{"formula": "pristine Ge(100) in the p(2×2) buckled-dimer reconstruction after an uptake of 0.8 HCl nm⁻²", "case": "recoil ejection of GeCl from the surface, single trajectory, recoil energy 6.716 eV, whole GeCl group kicked along the outward surface normal, 3 Ge–Ge bonds to the surface, group's Ge atom 2.04 Å below the topmost atom, 1.28 nm² cell, 0 K", "xc": "r2SCAN molecular dynamics", "force pulling the GeCl fragment back toward the surface at 16.19 fs [eV/Å]": 2.64, "force pulling the GeCl fragment back toward the surface at 31.59 fs [eV/Å]": 3.18, "force pulling the GeCl fragment back toward the surface at 51.39 fs [eV/Å]": 1.88, "force pulling the GeCl fragment back toward the surface at 73.39 fs [eV/Å]": 1.35, "force pulling the GeCl fragment back toward the surface at 99.79 fs [eV/Å]": 1.18, "force pulling the GeCl fragment back toward the surface at 128.39 fs [eV/Å]": 0.99}